Task: estimate the RPBE//r2SCAN+rVV10 result for the removal of one surface atom as GaCl3(g) on initially clean In₀.₅Ga₀.₅As(110) after adsorption of 16.5 Cl atoms per nm² (A = 1.46 nm² per surface cell) (remark: not checked against measurements; a rebuilt layer, which a real surface needn't reach; an upper bound; the alloy is an ordered stand-in).
Answer: ΔE_rem (minimum over sites found, any ligands supplied by the surface) -0.26 eV

Task: estimate the rev-vdW-DF2//r2SCAN+rVV10 result for the etch step CF4(g) → CF (on 3 Nb) + 3 F (each on 3 Nb) (CF4 breaking its C-F bond) on Nb(110) at zero adsorbate coverage (A = 1.23 nm² per surface cell) (remark: not checked against measurements).
Answer: adsorption energy before reaction (negative if bound) -0.12 eV and reaction energy referenced to the separated reactants -6.81 eV

Q: What does r2SCAN+rVV10//rev-vdW-DF2 give for Co(CH₂CHCH₂)(CO)₃ on Si-terminated CoSi₂(111) with a preadsorbed CH₃ density of 5.4 × 10¹⁴ cm⁻² (lateral cell area: 1.49 nm²) (remark: the same calculation in rev-vdW-DF2 missed its lab check on clean surfaces; the surface itself rearranges)?
A: The adsorption energy, with more negative values meaning stronger binding is -1.83 eV.

Q: What does optB86b-vdW on r2SCAN geometries give for interstitial Ir in TiC (Fm-3m) (remark: not checked against measurements; it pushes an atom of C off its site)?
A: The Ir defect formation energy (reference: elemental bulk Ir) is 7.74 eV.